r2SCAN predicts that CaGeHRh [#187] has a net magnetic moment of 0.0 μB/atom.
r2SCAN gives Ca2GaSi3 [#156] a density of 3.08 g/cm³, an energy above competing phases of 40 meV/atom, a cohesive energy of 3.94 eV/atom and a states at Fermi level of 0.28 per eV per atom.
PBE gives LaRh3Al2 [P6/mmm] a net magnetic moment of 0.0 μB/atom.
r2SCAN gives BaGaOSb [#160] a mean electron effective mass of 0.09 m_e.
r2SCAN gives BaHIO [#198] a largest longitudinal piezoelectric stress coefficient of 0.02 C/m², a hydrostatic piezoelectric coefficient of 0.0 pC/N, a largest coupling of a longitudinal thickness vibration of 0.0 %, a largest coupling of a shear thickness vibration of 0.0 %, a largest transverse coefficient e31,f of a clamped film of 0.02 C/m² and a largest harvesting figure e31,f²/ε of 0.0 GPa.
linear response in PBEsol predicts that Cu2HgZr [#225] has an electron-phonon coupling λ of 0.34.
HSE06 predicts that K2AgPdCl5 [P4/mmm] has a net magnetic moment of 0.0 μB/atom.
r2SCAN predicts that RbPd2As2 [C2/m] has a resistivity at 300 K of a square wire 8 nm wide in r2SCAN of 35.8 μΩ cm.
r²SCAN+rVV10 predicts that Cl2H2LuSc [#160] has a formation energy of -1.6 eV/atom.
r2SCAN gives AlCdLi2 [#216] (spin-restricted) a formation energy of -0.2 eV/atom.
r²SCAN+D4 gives Cl5GaNbO [#2] an energy above competing phases of 47 meV/atom.
r2SCAN gives In2Pd [#225] a density of 8.54 g/cm³, an energy above competing phases of 9 meV/atom, a cohesive energy of 3.45 eV/atom and a states at Fermi level of 0.37 per eV per atom.
r2SCAN gives Ti4SnC3 [P3m1] a theoretical band gap of 0.0 eV.
HSE06 gives Na7(HPO4)2(PO4) [Pc] a theoretical band gap of 5.6 eV.
r²SCAN+rVV10 predicts that HIrLu [#123] has a density of 15.50 g/cm³, an energy above competing phases of 101 meV/atom, a cohesive energy of 5.58 eV/atom and a states at Fermi level of 0.23 per eV per atom.
HSE06 predicts that CuGa2LiTe4 [#82] has a formation energy of -0.6 eV/atom.